Relaxed structures from a DFT study of the etch step (*N)2(*NH)SiCl + HCl(g) + H2O(g) → (*N)(*NH)SiCl2 + *NH + H2O(g) (HCl breaking the Si-N back bond (to *N), with H2O as the proton's relay) on β-Si3N4(0001) with 6.0 NH2 and 6.0 NH per nm²

They can include metastable forms, forms that only their symmetry keeps from distorting, and reference structures, such as a clean host or a free molecule. Many lattices were held, and may come from another functional. Learned potentials proposed many of the starting structures, and made any amorphous part.

A slab (2 Cl, 46 H, 68 N, 1 O and 45 Si atoms), relaxed in r2SCAN+rVV10 with the first 60 atoms held:
162
Lattice="13.1581 0 0 -6.5791 11.3953 0 0 0 25" pbc="T T F"
H 10.907 0.976 6
H 6.859 1.361 6
H 1.971 1.461 6
H 4.328 4.775 6
H 0.28 5.159 6
H 8.55 5.26 6
H -2.251 8.573 6
H 6.859 8.958 6
H 1.971 9.058 6
H 4.546 1.866 6.36
H -0.657 2.727 6.36
H 9.269 3.005 6.359
H -2.033 5.664 6.36
H 5.922 6.525 6.36
H 2.689 6.803 6.359
H 4.546 9.463 6.36
H -0.657 10.323 6.36
H -3.89 10.602 6.359
N 8.772 0 7.197
Si 10.487 0.212 7.197
Si 7.731 1.379 7.197
Si 1.52 2.207 7.197
N -0.203 2.392 7.197
N 4.609 2.426 7.197
N 8.752 2.779 7.197
N 2.193 3.798 7.197
Si 3.908 4.011 7.197
Si 1.152 5.177 7.197
Si 8.099 6.006 7.197
N -1.97 6.225 7.197
N 6.376 6.191 7.197
N 2.173 6.577 7.197
N -4.386 7.597 7.197
Si -2.672 7.809 7.197
Si 7.731 8.975 7.197
Si 1.52 9.804 7.197
N -0.203 9.989 7.197
N 4.609 10.023 7.197
N -4.406 10.375 7.197
N 4.386 0 8.649
N 10.985 1.02 8.649
N 1.97 1.372 8.649
N 6.783 1.406 8.649
Si 5.059 1.591 8.649
Si -1.152 2.42 8.649
Si 9.251 3.586 8.649
N -2.193 3.799 8.649
N 4.406 4.818 8.649
N 0.203 5.205 8.649
N 8.549 5.171 8.649
Si -1.52 5.389 8.649
Si 5.427 6.218 8.649
Si 2.672 7.384 8.649
N 4.386 7.597 8.649
N -2.173 8.617 8.649
N 1.97 8.969 8.649
N 6.782 9.003 8.649
Si 5.059 9.188 8.649
Si -1.152 10.017 8.649
Si -3.908 11.183 8.649
N 8.772 0 10.119
Si 10.493 0.199 10.108
Si 7.741 1.389 10.102
Si 1.506 2.207 10.099
N -0.219 2.391 10.106
N 4.616 2.409 10.1
N 8.758 2.794 10.099
N 2.192 3.798 10.128
Si 3.917 3.995 10.1
Si 1.164 5.189 10.082
Si 8.089 6.007 10.108
N -1.96 6.213 10.094
N 6.362 6.181 10.089
N 2.178 6.59 10.093
N -4.381 7.598 10.118
Si -2.665 7.801 10.103
Si 7.741 8.984 10.1
Si 1.503 9.809 10.1
N -0.222 9.989 10.096
N 4.621 10.011 10.09
N -4.402 10.396 10.096
N 0.212 5.216 11.539
Si -1.52 5.381 11.548
Si 5.413 6.204 11.544
Si 2.677 7.421 11.54
N 6.802 8.994 11.545
Si 5.089 9.177 11.543
N 10.982 0.994 11.568
N 1.966 1.388 11.569
N 6.803 1.414 11.558
Si 5.086 1.578 11.556
Si -1.184 2.397 11.56
Si 9.236 3.613 11.56
N 10.961 3.798 11.636
N 4.4 4.799 11.555
N 8.533 5.187 11.566
N 4.387 7.594 11.621
N -2.162 8.589 11.561
N 1.946 8.975 11.552
Si -1.16 9.996 11.565
Si -3.91 11.187 11.563
N -2.191 11.391 11.656
N -0.167 2.442 12.945
N 4.573 2.456 12.936
N 8.754 2.732 12.939
Si 1.2 5.173 12.925
N -1.99 6.245 12.947
N 6.395 6.207 12.926
N 2.192 6.541 12.931
N -0.151 10.001 12.945
N 4.582 10.03 12.915
N -4.425 10.312 12.922
Si 7.74 1.364 13.023
Si 1.508 2.243 12.988
Si 3.922 4.027 13.028
Si -2.687 7.819 13.028
Si 7.72 8.942 13.022
Si 1.55 9.81 13.025
N 8.776 0.003 13.146
Si 10.491 0.192 13.052
Si 8.084 6.005 13.052
N 2.196 3.807 13.164
N 8.777 7.582 13.154
H 2.965 6.471 13.598
H 6.05 6.866 13.625
H 4.247 9.401 13.642
H -0.499 10.663 13.639
H 4.377 1.839 13.717
H 9.338 2.943 13.744
H -2.29 5.607 13.685
H -3.756 10.363 13.686
H -0.672 2.688 13.796
N 6.758 1.304 14.446
N 4.309 4.917 14.447
N -2.244 8.695 14.44
N 6.729 8.843 14.424
N 2.127 9.013 14.431
N 8.348 5.231 14.549
N 0.247 5.382 14.458
H -0.125 6.332 14.505
N 11.039 0.778 14.555
H 7.961 4.301 14.642
H -0.589 4.762 14.641
H 5.272 5.163 14.63
H -1.279 8.947 14.597
H 12.039 0.739 14.707
H 6.201 2.117 14.671
H 1.886 8.063 14.658
H 6.122 9.614 14.659
Cl 1.987 1.308 14.81
H 10.686 1.617 15.002
H 9.233 5.248 15.041
H 7.188 8.467 15.243
H 2.309 9.583 15.244
H 7.263 0.99 15.266
H 3.83 4.625 15.29
H 0.839 5.162 15.284
H -2.72 8.437 15.293
Cl -2.024 3.835 15.641
H 1.429 3.132 16.309
H 0.113 3.782 16.73
O 1.073 3.949 16.686

A slab (2 Cl, 46 H, 68 N, 1 O and 45 Si atoms), relaxed in r2SCAN+rVV10 with the first 60 atoms held:
162
Lattice="13.1581 0 0 -6.5791 11.3953 0 0 0 25" pbc="T T F"
H 10.907 0.976 6
H 6.859 1.361 6
H 1.971 1.461 6
H 4.328 4.775 6
H 0.28 5.159 6
H 8.55 5.26 6
H -2.251 8.573 6
H 6.859 8.958 6
H 1.971 9.058 6
H 4.546 1.866 6.36
H -0.657 2.727 6.36
H 9.269 3.005 6.359
H -2.033 5.664 6.36
H 5.922 6.525 6.36
H 2.689 6.803 6.359
H 4.546 9.463 6.36
H -0.657 10.323 6.36
H -3.89 10.602 6.359
N 8.772 0 7.197
Si 10.487 0.212 7.197
Si 7.731 1.379 7.197
Si 1.52 2.207 7.197
N -0.203 2.392 7.197
N 4.609 2.426 7.197
N 8.752 2.779 7.197
N 2.193 3.798 7.197
Si 3.908 4.011 7.197
Si 1.152 5.177 7.197
Si 8.099 6.006 7.197
N -1.97 6.225 7.197
N 6.376 6.191 7.197
N 2.173 6.577 7.197
N -4.386 7.597 7.197
Si -2.672 7.809 7.197
Si 7.731 8.975 7.197
Si 1.52 9.804 7.197
N -0.203 9.989 7.197
N 4.609 10.023 7.197
N -4.406 10.375 7.197
N 4.386 0 8.649
N 10.985 1.02 8.649
N 1.97 1.372 8.649
N 6.783 1.406 8.649
Si 5.059 1.591 8.649
Si -1.152 2.42 8.649
Si 9.251 3.586 8.649
N -2.193 3.799 8.649
N 4.406 4.818 8.649
N 0.203 5.205 8.649
N 8.549 5.171 8.649
Si -1.52 5.389 8.649
Si 5.427 6.218 8.649
Si 2.672 7.384 8.649
N 4.386 7.597 8.649
N -2.173 8.617 8.649
N 1.97 8.969 8.649
N 6.782 9.003 8.649
Si 5.059 9.188 8.649
Si -1.152 10.017 8.649
Si -3.908 11.183 8.649
N 8.775 -0.001 10.13
Si 10.495 0.198 10.101
Si 7.739 1.386 10.101
Si 1.507 2.211 10.097
N -0.218 2.389 10.098
N 4.615 2.412 10.096
N 8.76 2.79 10.094
N 2.191 3.799 10.125
Si 3.913 4 10.1
Si 1.159 5.192 10.1
Si 8.085 6.01 10.1
N -1.963 6.212 10.092
N 6.36 6.188 10.093
N 2.181 6.592 10.095
N -4.385 7.598 10.125
Si -2.665 7.798 10.102
Si 7.737 8.985 10.102
Si 1.505 9.804 10.103
N -0.22 9.991 10.095
N 4.62 10.01 10.094
N -4.404 10.393 10.094
Si 9.243 3.608 11.548
N 4.384 0 11.65
N 10.993 1 11.558
N 1.955 1.377 11.564
N 6.796 1.409 11.554
Si 5.078 1.583 11.553
Si -1.171 2.409 11.553
N 4.407 4.803 11.552
N 0.214 5.221 11.552
N 8.535 5.179 11.551
Si -1.506 5.393 11.556
Si 5.417 6.206 11.556
Si 2.667 7.405 11.557
N 4.386 7.595 11.646
N -2.17 8.599 11.554
N 1.951 8.976 11.556
N 6.793 9.001 11.551
Si 5.078 9.18 11.555
Si -1.165 10.002 11.558
Si -3.913 11.186 11.56
N -2.194 3.801 11.651
N 4.571 2.463 12.928
N 8.733 2.73 12.923
N 6.418 6.201 12.94
N -2.013 6.258 12.936
N 2.165 6.538 12.941
N -0.159 10.007 12.937
N 4.568 10.05 12.93
N -4.424 10.313 12.922
Si 10.466 0.214 13.016
Si 7.719 1.358 13.021
Si 1.523 2.252 12.977
N -0.166 2.442 12.953
Si 3.903 4.034 13.019
Si 1.14 5.18 13.017
Si 8.115 6.004 13.019
Si -2.686 7.831 13.024
Si 7.715 8.952 13.023
Si 1.534 9.798 13.027
N 2.194 3.812 13.139
N 8.77 7.591 13.173
N 2.186 11.392 13.178
H -0.443 3.211 13.574
H -2.419 5.624 13.625
H 2.911 6.504 13.636
H 6.086 6.886 13.622
H 4.19 9.418 13.637
H -0.524 10.643 13.645
H 4.35 1.846 13.702
H 9.401 2.844 13.677
H -3.753 10.369 13.684
N 6.747 1.316 14.447
H 11.765 1.646 14.355
N 4.315 4.916 14.436
N 0.142 5.053 14.413
N 8.674 5.172 14.429
N -2.246 8.719 14.434
N 6.72 8.852 14.426
N 2.1 8.984 14.434
N 10.989 1.001 14.469
H 8.263 4.274 14.643
H 5.284 5.151 14.595
H -0.537 5.775 14.603
H 1.784 8.043 14.619
H -1.264 8.883 14.606
H 6.087 9.612 14.627
H 6.17 2.118 14.66
Cl 2.045 1.328 14.802
H 10.296 1.397 15.091
H 7.224 0.986 15.277
H 3.852 4.616 15.284
H 0.578 4.708 15.258
H 8.714 5.747 15.262
H -2.724 8.44 15.28
H 7.214 8.585 15.269
H 2.149 9.539 15.277
H 11.948 0.171 15.679
H 0.252 0.229 16.184
O 12.518 0.008 16.488
H 11.964 1.28 17.165
Cl 11.337 2.435 17.552

A slab (2 Cl, 46 H, 68 N, 1 O and 45 Si atoms), relaxed in r2SCAN+rVV10 with the first 60 atoms held:
162
Lattice="13.1581 0 0 -6.5791 11.3953 0 0 0 25" pbc="T T F"
H 10.907 0.976 6
H 6.859 1.361 6
H 1.971 1.461 6
H 4.328 4.775 6
H 0.28 5.159 6
H 8.55 5.26 6
H -2.251 8.573 6
H 6.859 8.958 6
H 1.971 9.058 6
H 4.546 1.866 6.36
H -0.657 2.727 6.36
H 9.269 3.005 6.359
H -2.033 5.664 6.36
H 5.922 6.525 6.36
H 2.689 6.803 6.359
H 4.546 9.463 6.36
H -0.657 10.323 6.36
H -3.89 10.602 6.359
N 8.772 0 7.197
Si 10.487 0.212 7.197
Si 7.731 1.379 7.197
Si 1.52 2.207 7.197
N -0.203 2.392 7.197
N 4.609 2.426 7.197
N 8.752 2.779 7.197
N 2.193 3.798 7.197
Si 3.908 4.011 7.197
Si 1.152 5.177 7.197
Si 8.099 6.006 7.197
N -1.97 6.225 7.197
N 6.376 6.191 7.197
N 2.173 6.577 7.197
N -4.386 7.597 7.197
Si -2.672 7.809 7.197
Si 7.731 8.975 7.197
Si 1.52 9.804 7.197
N -0.203 9.989 7.197
N 4.609 10.023 7.197
N -4.406 10.375 7.197
N 4.386 0 8.649
N 10.985 1.02 8.649
N 1.97 1.372 8.649
N 6.783 1.406 8.649
Si 5.059 1.591 8.649
Si -1.152 2.42 8.649
Si 9.251 3.586 8.649
N -2.193 3.799 8.649
N 4.406 4.818 8.649
N 0.203 5.205 8.649
N 8.549 5.171 8.649
Si -1.52 5.389 8.649
Si 5.427 6.218 8.649
Si 2.672 7.384 8.649
N 4.386 7.597 8.649
N -2.173 8.617 8.649
N 1.97 8.969 8.649
N 6.782 9.003 8.649
Si 5.059 9.188 8.649
Si -1.152 10.017 8.649
Si -3.908 11.183 8.649
N 8.773 0 10.129
Si 10.494 0.198 10.103
Si 7.74 1.389 10.1
Si 1.506 2.211 10.094
N -0.218 2.387 10.099
N 4.614 2.414 10.095
N 8.761 2.791 10.093
N 2.191 3.799 10.13
Si 3.913 4.001 10.101
Si 1.157 5.193 10.102
Si 8.085 6.006 10.102
N -1.962 6.211 10.092
N 6.36 6.188 10.094
N 2.181 6.592 10.094
N -4.385 7.596 10.129
Si -2.665 7.797 10.102
Si 7.737 8.984 10.102
Si 1.506 9.805 10.102
N -0.219 9.99 10.094
N 4.619 10.01 10.094
N -4.404 10.393 10.093
N 4.387 0.002 11.649
N 10.99 0.998 11.559
N 1.963 1.379 11.559
N 6.797 1.415 11.554
Si 5.079 1.586 11.552
Si -1.172 2.404 11.557
Si 9.244 3.603 11.555
N -2.193 3.797 11.647
N 4.406 4.803 11.554
N 0.213 5.221 11.555
N 8.529 5.174 11.555
Si -1.508 5.387 11.556
Si 5.417 6.207 11.558
Si 2.67 7.404 11.553
N 4.387 7.597 11.645
N -2.168 8.599 11.554
N 1.952 8.975 11.554
N 6.793 9.006 11.551
Si 5.077 9.184 11.556
Si -1.163 10.003 11.557
Si -3.908 11.186 11.556
N -0.161 2.42 12.947
N 4.57 2.467 12.927
N 8.752 2.724 12.934
N 6.418 6.206 12.942
N -2.024 6.252 12.933
N 2.175 6.531 12.933
N -0.156 10.014 12.936
N 4.565 10.05 12.935
N -4.411 10.309 12.917
Si 10.479 0.224 13.029
Si 7.727 1.361 13.015
Si 1.521 2.259 12.962
Si 3.904 4.038 13.024
Si 1.134 5.183 13.022
Si 8.115 6.003 13.023
Si -2.688 7.827 13.02
Si 7.718 8.956 13.019
Si 1.538 9.803 13.021
N 2.193 3.812 13.165
N 8.767 7.593 13.18
N 2.192 11.393 13.182
H 9.513 2.675 13.614
H -0.497 3.096 13.637
H -2.45 5.619 13.612
H 2.925 6.498 13.624
H 6.08 6.886 13.626
H 4.175 9.415 13.632
H -0.513 10.667 13.633
H 4.359 1.847 13.702
H -3.722 10.341 13.665
N 10.903 1.133 14.427
N 6.731 1.312 14.433
N 4.314 4.912 14.443
N 0.143 5.101 14.421
N 8.688 5.172 14.421
N -2.24 8.718 14.429
N 6.718 8.885 14.426
N 2.094 8.973 14.428
H -0.568 5.81 14.535
H 11.871 1.347 14.621
H 6.181 2.137 14.631
H 8.401 4.215 14.568
H 5.275 5.151 14.634
H 1.769 8.029 14.581
H -1.254 8.892 14.575
H 6.094 9.666 14.576
Cl 2.03 1.274 14.783
H 10.41 0.894 15.277
H 7.23 1.015 15.262
H 3.769 4.724 15.274
H 0.635 4.922 15.288
H 8.686 5.704 15.281
H -2.684 8.401 15.281
H 7.235 8.678 15.272
H 2.074 9.517 15.28
H 2.071 3.044 16.027
O 1.936 3.777 16.664
H 0.256 3.436 17.071
Cl -0.982 3.124 17.388
H 2.411 3.512 17.459

A slab (2 Cl, 46 H, 68 N, 1 O and 45 Si atoms), relaxed in r2SCAN+rVV10 with the first 60 atoms held:
162
Lattice="13.1581 0 0 -6.5791 11.3953 0 0 0 25" pbc="T T F"
H 10.907 0.976 6
H 6.859 1.361 6
H 1.971 1.461 6
H 4.328 4.775 6
H 0.28 5.159 6
H 8.55 5.26 6
H -2.251 8.573 6
H 6.859 8.958 6
H 1.971 9.058 6
H 4.546 1.866 6.36
H -0.657 2.727 6.36
H 9.269 3.005 6.359
H -2.033 5.664 6.36
H 5.922 6.525 6.36
H 2.689 6.803 6.359
H 4.546 9.463 6.36
H -0.657 10.323 6.36
H -3.89 10.602 6.359
N 8.772 0 7.197
Si 10.487 0.212 7.197
Si 7.731 1.379 7.197
Si 1.52 2.207 7.197
N -0.203 2.392 7.197
N 4.609 2.426 7.197
N 8.752 2.779 7.197
N 2.193 3.798 7.197
Si 3.908 4.011 7.197
Si 1.152 5.177 7.197
Si 8.099 6.006 7.197
N -1.97 6.225 7.197
N 6.376 6.191 7.197
N 2.173 6.577 7.197
N -4.386 7.597 7.197
Si -2.672 7.809 7.197
Si 7.731 8.975 7.197
Si 1.52 9.804 7.197
N -0.203 9.989 7.197
N 4.609 10.023 7.197
N -4.406 10.375 7.197
N 4.386 0 8.649
N 10.985 1.02 8.649
N 1.97 1.372 8.649
N 6.783 1.406 8.649
Si 5.059 1.591 8.649
Si -1.152 2.42 8.649
Si 9.251 3.586 8.649
N -2.193 3.799 8.649
N 4.406 4.818 8.649
N 0.203 5.205 8.649
N 8.549 5.171 8.649
Si -1.52 5.389 8.649
Si 5.427 6.218 8.649
Si 2.672 7.384 8.649
N 4.386 7.597 8.649
N -2.173 8.617 8.649
N 1.97 8.969 8.649
N 6.782 9.003 8.649
Si 5.059 9.188 8.649
Si -1.152 10.017 8.649
Si -3.908 11.183 8.649
N 8.772 0 10.12
Si 10.493 0.199 10.108
Si 7.741 1.389 10.102
Si 1.506 2.207 10.099
N -0.219 2.39 10.106
N 4.616 2.409 10.1
N 8.758 2.794 10.099
N 2.192 3.798 10.129
Si 3.917 3.995 10.1
Si 1.164 5.189 10.082
Si 8.089 6.007 10.108
N -1.96 6.213 10.094
N 6.362 6.181 10.089
N 2.178 6.59 10.093
N -4.382 7.598 10.119
Si -2.665 7.801 10.103
Si 7.741 8.984 10.1
Si 1.503 9.809 10.1
N -0.222 9.989 10.096
N 4.621 10.011 10.09
N -4.402 10.396 10.096
N 0.212 5.216 11.539
Si -1.52 5.381 11.548
Si 5.413 6.205 11.543
Si 2.677 7.421 11.54
N 6.802 8.995 11.545
Si 5.089 9.177 11.543
N 10.982 0.993 11.569
N 1.966 1.387 11.569
N 6.803 1.414 11.559
Si 5.086 1.578 11.557
Si -1.184 2.397 11.56
Si 9.236 3.613 11.56
N 10.961 3.798 11.636
N 4.4 4.799 11.555
N 8.533 5.187 11.566
N 4.387 7.594 11.621
N -2.162 8.589 11.561
N 1.946 8.975 11.552
Si -1.16 9.996 11.565
Si -3.91 11.187 11.563
N -2.191 11.391 11.656
N -0.167 2.442 12.945
N 4.572 2.456 12.935
N 8.755 2.732 12.939
Si 1.2 5.173 12.925
N -1.991 6.245 12.947
N 6.395 6.208 12.925
N 2.192 6.54 12.931
N -0.151 10.002 12.945
N 4.581 10.03 12.915
N -4.423 10.311 12.922
Si 7.74 1.364 13.024
Si 1.509 2.243 12.988
Si 3.922 4.027 13.028
Si -2.687 7.819 13.029
Si 7.72 8.943 13.022
Si 1.549 9.81 13.026
N 8.776 0.003 13.148
Si 10.491 0.192 13.052
Si 8.084 6.005 13.053
N 2.196 3.807 13.164
N 8.777 7.582 13.157
H 2.964 6.471 13.598
H 6.05 6.866 13.624
H 4.248 9.401 13.642
H -0.499 10.665 13.638
H 4.378 1.839 13.717
H 9.347 2.936 13.741
H -2.292 5.606 13.684
H -3.752 10.361 13.685
H -0.672 2.692 13.796
N 6.757 1.305 14.445
N 4.311 4.918 14.446
N -2.242 8.694 14.44
N 6.728 8.846 14.424
N 2.126 9.012 14.431
N 8.351 5.23 14.548
N 0.246 5.383 14.457
H -0.126 6.333 14.503
N 11.039 0.777 14.555
H 7.986 4.291 14.634
H -0.589 4.762 14.641
H 5.275 5.161 14.627
H -1.277 8.948 14.596
H 12.041 0.748 14.702
H 6.201 2.119 14.669
H 1.884 8.062 14.657
H 6.122 9.62 14.657
Cl 1.989 1.307 14.81
H 10.681 1.611 15.006
H 9.23 5.268 15.049
H 7.187 8.474 15.245
H 2.306 9.582 15.246
H 7.261 0.992 15.267
H 3.834 4.624 15.29
H 0.838 5.163 15.283
H -2.719 8.439 15.294
Cl -2.02 3.833 15.642
H 1.437 3.132 16.302
H 0.121 3.779 16.727
O 1.08 3.949 16.68

A slab (2 Cl, 44 H, 68 N and 45 Si atoms), relaxed in r2SCAN+rVV10 with the first 60 atoms held:
159
Lattice="13.1581 0 0 -6.5791 11.3953 0 0 0 25" pbc="T T F"
H 10.907 0.976 6
H 6.859 1.361 6
H 1.971 1.461 6
H 4.328 4.775 6
H 0.28 5.159 6
H 8.55 5.26 6
H -2.251 8.573 6
H 6.859 8.958 6
H 1.971 9.058 6
H 4.546 1.866 6.36
H -0.657 2.727 6.36
H 9.269 3.005 6.359
H -2.033 5.664 6.36
H 5.922 6.525 6.36
H 2.689 6.803 6.359
H 4.546 9.463 6.36
H -0.657 10.323 6.36
H -3.89 10.602 6.359
N 8.772 0 7.197
Si 10.487 0.212 7.197
Si 7.731 1.379 7.197
Si 1.52 2.207 7.197
N -0.203 2.392 7.197
N 4.609 2.426 7.197
N 8.752 2.779 7.197
N 2.193 3.798 7.197
Si 3.908 4.011 7.197
Si 1.152 5.177 7.197
Si 8.099 6.006 7.197
N -1.97 6.225 7.197
N 6.376 6.191 7.197
N 2.173 6.577 7.197
N -4.386 7.597 7.197
Si -2.672 7.809 7.197
Si 7.731 8.975 7.197
Si 1.52 9.804 7.197
N -0.203 9.989 7.197
N 4.609 10.023 7.197
N -4.406 10.375 7.197
N 4.386 0 8.649
N 10.985 1.02 8.649
N 1.97 1.372 8.649
N 6.783 1.406 8.649
Si 5.059 1.591 8.649
Si -1.152 2.42 8.649
Si 9.251 3.586 8.649
N -2.193 3.799 8.649
N 4.406 4.818 8.649
N 0.203 5.205 8.649
N 8.549 5.171 8.649
Si -1.52 5.389 8.649
Si 5.427 6.218 8.649
Si 2.672 7.384 8.649
N 4.386 7.597 8.649
N -2.173 8.617 8.649
N 1.97 8.969 8.649
N 6.782 9.003 8.649
Si 5.059 9.188 8.649
Si -1.152 10.017 8.649
Si -3.908 11.183 8.649
N 8.772 0.016 10.137
Si 10.496 0.214 10.112
Si 7.729 1.401 10.106
Si 1.507 2.206 10.102
N -0.22 2.41 10.121
N 4.598 2.415 10.088
N 8.766 2.791 10.097
Si 3.899 4.004 10.11
Si 1.153 5.195 10.119
Si 8.076 5.987 10.107
N -1.963 6.209 10.09
N 6.349 6.156 10.102
N 2.181 6.593 10.084
N 8.767 7.57 10.131
Si -2.673 7.793 10.096
Si 7.747 8.964 10.09
Si 1.508 9.819 10.094
N -0.215 9.991 10.091
N 4.621 10.025 10.091
N -4.349 10.321 10.062
N 2.182 3.799 10.155
N 1.916 1.268 11.471
Si 2.703 7.434 11.509
N -2.177 8.6 11.548
N 1.965 8.992 11.539
N 6.803 9.013 11.54
Si 5.094 9.188 11.538
Si -1.162 9.999 11.548
Si -3.885 11.139 11.521
N 4.397 -0.001 11.639
N 11 1.006 11.588
N 6.775 1.449 11.558
Si 5.045 1.604 11.557
Si -1.146 2.419 11.588
Si 9.254 3.599 11.557
N 4.347 4.802 11.584
N 8.525 5.159 11.56
N 0.217 5.262 11.588
Si -1.51 5.396 11.557
Si 5.397 6.186 11.563
N 4.412 7.608 11.606
N -2.182 3.8 11.656
H 1.105 1.172 12.079
N 4.45 2.469 12.909
N 8.759 2.709 12.933
N 6.409 6.194 12.936
N -2.08 6.255 12.908
N 2.259 6.576 12.879
N -0.164 9.993 12.932
N 4.57 10.036 12.931
N -4.413 10.294 12.896
Si 10.447 0.187 13.023
Si 7.704 1.362 13.015
Si 8.103 5.996 13.02
Si -2.715 7.835 13.011
Si 7.71 8.952 13.013
Si 1.528 9.787 13.016
N -0.237 2.334 13.09
Si 3.798 4.042 13.065
Si 1.108 5.371 13.087
N 8.748 7.586 13.184
N 2.164 11.389 13.166
N 2.057 3.933 13.42
H 4.072 1.81 13.583
H -2.436 5.625 13.626
H 2.955 6.603 13.62
H 6.061 6.852 13.635
H 4.173 9.389 13.614
H -0.512 10.659 13.622
H -1.005 2.112 13.75
H 9.445 2.794 13.676
H -3.742 10.357 13.656
Si 1.109 2.698 14.057
H -0.503 6.47 14.3
N 6.686 1.315 14.403
N 4.33 4.911 14.449
N 8.647 5.158 14.436
N -2.25 8.708 14.424
N 6.713 8.879 14.421
N 2.085 8.968 14.428
N 10.922 0.977 14.502
H 5.998 2.046 14.528
N 0.246 5.815 14.494
H 8.243 4.248 14.611
H 5.317 5.067 14.593
H 1.723 8.042 14.627
H -1.27 8.911 14.563
H 6.059 9.634 14.573
Cl 2.287 1.185 14.853
H 11.758 0.658 14.976
H 10.187 1.097 15.185
H -0.084 5.126 15.153
H 7.103 1.03 15.278
H 3.826 4.742 15.308
H 8.621 5.725 15.275
H -2.69 8.401 15.282
H 7.222 8.667 15.27
H 2.084 9.539 15.264
Cl 0.179 3.081 15.929

A slab (2 Cl, 44 H, 68 N and 45 Si atoms), relaxed in r2SCAN+rVV10 with the first 60 atoms held:
159
Lattice="13.1581 0 0 -6.5791 11.3953 0 0 0 25" pbc="T T F"
H 10.907 0.976 6
H 6.859 1.361 6
H 1.971 1.461 6
H 4.328 4.775 6
H 0.28 5.159 6
H 8.55 5.26 6
H -2.251 8.573 6
H 6.859 8.958 6
H 1.971 9.058 6
H 4.546 1.866 6.36
H -0.657 2.727 6.36
H 9.268 3.005 6.359
H -2.033 5.664 6.36
H 5.922 6.525 6.36
H 2.69 6.803 6.359
H 4.546 9.463 6.36
H -0.657 10.323 6.36
H -3.89 10.602 6.359
N 8.772 0 7.197
Si 10.487 0.212 7.197
Si 7.731 1.378 7.197
Si 1.52 2.207 7.197
N -0.203 2.392 7.197
N 4.609 2.426 7.197
N 8.752 2.779 7.197
N 2.193 3.798 7.197
Si 3.908 4.011 7.197
Si 1.152 5.177 7.197
Si 8.099 6.006 7.197
N -1.97 6.225 7.197
N 6.376 6.19 7.197
N 2.173 6.577 7.197
N -4.386 7.597 7.197
Si -2.672 7.809 7.197
Si 7.731 8.975 7.197
Si 1.52 9.804 7.197
N -0.203 9.989 7.197
N 4.609 10.023 7.197
N -4.406 10.375 7.197
N 4.386 0 8.649
N 10.985 1.02 8.649
N 1.97 1.372 8.649
N 6.782 1.406 8.649
Si 5.059 1.591 8.649
Si -1.152 2.42 8.649
Si 9.251 3.586 8.649
N -2.193 3.798 8.649
N 4.406 4.818 8.649
N 0.203 5.205 8.649
N 8.549 5.171 8.649
Si -1.52 5.39 8.649
Si 5.427 6.218 8.649
Si 2.672 7.384 8.649
N 4.386 7.597 8.649
N -2.173 8.617 8.649
N 1.97 8.969 8.649
N 6.782 9.003 8.649
Si 5.059 9.188 8.649
Si -1.152 10.017 8.649
Si -3.908 11.183 8.649
N 8.772 0.016 10.138
Si 10.496 0.214 10.112
Si 7.729 1.401 10.106
Si 1.507 2.206 10.103
N -0.22 2.409 10.122
N 4.598 2.415 10.089
N 8.766 2.791 10.098
Si 3.899 4.004 10.111
Si 1.153 5.195 10.119
Si 8.075 5.987 10.107
N -1.963 6.209 10.091
N 6.348 6.156 10.103
N 2.181 6.593 10.085
N 8.767 7.571 10.132
Si -2.673 7.794 10.097
Si 7.747 8.964 10.091
Si 1.508 9.819 10.095
N -0.216 9.991 10.091
N 4.621 10.024 10.091
N -4.35 10.322 10.062
N 2.181 3.799 10.156
N 1.914 1.269 11.473
Si 2.703 7.434 11.51
N -2.177 8.6 11.548
N 1.965 8.992 11.54
N 6.802 9.013 11.54
Si 5.093 9.187 11.538
Si -1.163 9.999 11.549
Si -3.885 11.14 11.522
N 4.397 0 11.64
N 11 1.006 11.589
N 6.775 1.449 11.559
Si 5.045 1.604 11.557
Si -1.147 2.42 11.588
Si 9.253 3.599 11.558
N 4.347 4.802 11.585
N 8.524 5.16 11.561
N 0.216 5.261 11.588
Si -1.511 5.396 11.557
Si 5.397 6.185 11.563
N 4.412 7.607 11.606
N -2.183 3.8 11.656
H 1.1 1.165 12.075
N 4.451 2.469 12.91
N 8.759 2.71 12.935
N 6.408 6.194 12.937
N -2.08 6.255 12.908
N 2.259 6.576 12.88
N -0.164 9.993 12.932
N 4.567 10.034 12.929
N -4.414 10.294 12.896
Si 10.448 0.186 13.024
Si 7.705 1.362 13.016
Si 8.102 5.996 13.021
Si -2.716 7.836 13.011
Si 7.709 8.953 13.013
Si 1.528 9.787 13.017
N -0.239 2.34 13.091
Si 3.799 4.042 13.065
Si 1.107 5.37 13.087
N 8.747 7.587 13.184
N 2.166 11.39 13.168
N 2.058 3.934 13.42
H 4.074 1.809 13.584
H -2.439 5.626 13.625
H 2.954 6.604 13.62
H 6.059 6.851 13.636
H 4.173 9.387 13.614
H -0.514 10.657 13.624
H 9.451 2.786 13.674
H -3.743 10.357 13.656
H -1.009 2.132 13.752
Si 1.11 2.698 14.056
H -0.506 6.466 14.3
N 6.688 1.316 14.404
N 8.648 5.162 14.437
N -2.251 8.708 14.425
N 6.712 8.881 14.421
N 2.084 8.968 14.429
N 10.921 0.976 14.504
H 6.001 2.047 14.531
N 4.331 4.909 14.45
N 0.244 5.813 14.494
H 8.251 4.248 14.613
H 5.317 5.062 14.598
H 1.72 8.043 14.628
H -1.271 8.906 14.57
H 6.06 9.637 14.575
Cl 2.287 1.184 14.851
H 11.769 0.675 14.967
H 10.188 1.069 15.194
H -0.083 5.124 15.153
H 7.104 1.029 15.279
H 3.823 4.743 15.308
H 8.624 5.727 15.276
H -2.698 8.404 15.28
H 7.221 8.666 15.269
H 2.086 9.539 15.264
Cl 0.182 3.08 15.931
